DFT results

compound & space group & functional & B$_{0}$ [GPa] \\
\hline
ZrNb$_{3}$O$_{6}$ & R$\bar{3}$ & PBEsol & 143 \\
Ga$_{2}$AlP$_{2}$As & I$\bar{4}$m2 & LDA & 86 \\